{"formula": "polar o-phase (Pca21) HfO₂ (110) film with 8 layers of metal ions and vacuum on both sides", "case": "top and bottom surfaces each losing 3 O per 36 Å² cell and gaining 2 F per O lost, polar direction c", "xc": "r²SCAN on r²SCAN+rVV10 geometries", "remark": "not checked against measurements", "energy of the uncleaved crystal above the bulk monoclinic phase (space group P21/c) [meV per cation]": 61.7}